We ran DFT (r2SCAN) on a (201) slab of Lu2Si3O3N4 [P-42_1m] and found that its γ_surf is 1.79 J/m^2.

We ran DFT (r2SCAN) on a (100) slab of TiMnSi2 [Pbam] and found that its γ_surf is 2.01 J/m^2.